Calculations on Ca migration by the vacancy mechanism in wurtzite AlN in P63mc (path: the lowest for long-range travel within one plane, on Al's site, paired with a vacancy of Al, charge -4) with DFT-r2SCAN (remark: the pair may not be bound; not checked against measurements) yield a migration barrier at a hydrostatic volumetric strain of -1.5% of 2.621 eV, a migration barrier at a hydrostatic volumetric strain of +1.5% of 2.674 eV, an E$_m$ at -2% biaxial (001) in-plane strain of 2.543 eV, an E$_m$ at +2% biaxial (001) in-plane strain of 2.795 eV, an activation energy for migration in the most favorable orientation, uniaxially stressed along [100] to -1% strain of 2.520 eV and an activation energy for migration in the most favorable orientation, uniaxially stressed along [100] to +1% strain of 2.588 eV.

With DFT-PBEsol, we obtain for vacancy-mediated indium diffusion on the rhodium sublattice in Rh in Fm-3m, No. 225 (path: the lowest for long-range travel) (remark: this method missed its lab check) a migration barrier at a hydrostatic volumetric strain of -1.5% of 2.204 eV, a migration barrier at a hydrostatic volumetric strain of +1.5% of 2.050 eV, a diffusion barrier with -2% equibiaxial strain applied in the (111) plane (most favourable orientation) of 2.206 eV, a diffusion barrier with +2% equibiaxial strain applied in the (111) plane (most favourable orientation) of 1.941 eV, an activation energy for migration in the most favorable orientation, uniaxially stressed along [100] to -1% strain of 2.074 eV and an activation energy for migration in the most favorable orientation, uniaxially stressed along [100] to +1% strain of 2.007 eV.